{"compound": "CuAl2", "space_group": "I4/mcm", "system": "freestanding 4.8 nm (110) film, 45-layer slab, Al-terminated on both sides, outermost Al–Al interlayer spacing 1.35 Å before relaxation", "method": "DFT (r2SCAN)", "relaxed d_1,2 (top layer = 1) [Å]": 1.254, "relaxed d_2,3 (top layer = 1) [Å]": 0.885, "relaxed d_3,4 (top layer = 1) [Å]": 0.702}
{"compound": "Re", "space_group": "P63/mmc", "system": "freestanding 1.12 nm (0001) film, 5-layer slab", "method": "DFT (r2SCAN)", "relaxed d_1,2 (top layer = 1) [Å]": 2.115, "relaxed d_2,3 (top layer = 1) [Å]": 2.269, "relaxed d_3,4 (top layer = 1) [Å]": 2.269}